{"formula": "AlZn2CuS4", "sg": "I-42m, no. 121", "xc": "DFT (r2SCAN)", "electronic permittivity by r2SCAN": 5.73}
{"formula": "Ta5Mo", "sg": "P4/mmm", "case": "(103) surface", "xc": "DFT (r2SCAN)", "surface energy [J/m2]": 2.66}
{"formula": "K4P2O7", "sg": "P63/mmc, no. 194", "xc": "DFT (r2SCAN)", "net magnetic moment [μB/atom]": 0.00}
{"formula": "Co2Zr4N", "sg": "Fd-3m, no. 227", "xc": "r²SCAN, from the Fermi surface", "mean plasma frequency [eV]": 1.04}